We ran r²SCAN on Mg2Ni3Ge2 [Pmma] and found that its electrons per atom (filled shells, Ni 3d) is 9.0, its band centre from the Fermi level (filled shells, Ni 3d) is -2.05 eV, its electrons per atom (filled shells, Ge 4s) is 1.6, its band centre from the Fermi level (filled shells, Ge 4s) is -9.38 eV, its electrons per atom (filled shells, Ge 4p) is 3.6 and its band centre from the Fermi level (filled shells, Ge 4p) is -3.70 eV.